Within mBEEF, tetragonal PtCo$_{3}$N (P-4m2, No. 115) (remark: not the ground state; doubtful: it includes the strain energy of another functional's geometry) is found to have an energy of formation of 0.1 eV per atom.